[optB88-vdW//rev-vdW-DF2] NiI2 surface species on NiSi(010) with Ni and Si in the outermost layer (axis lengths b < a < c) (remark: the same calculation in rev-vdW-DF2 missed its lab check): adsorption energy ΔE_ads (exothermic negative) = -4.32 eV, formation energy, ΔE_form, using solid Ni, HI gas and H2 gas as references = -3.59 eV
[ωB97M-V/SMD//B3LYP-D4] first transition state in the aqueous cleavage of the Si-O bond of Si(CH3)(OH)2-OSiH3 (a cluster model of a low-k organosilicate) by water (helped by acetic acid), 3 further explicit waters, etchant at 1 mol/L, associative path; at this point: Si-O forms: bond order (Wiberg) of the Si–O linkage to the departing fragment = 0.59, partial charge on the central Si from IAO population analysis = 1.79 e, IAO charge q(O) of the leaving atom = -1.00 e, WBI(Si–O, forming) = 0.20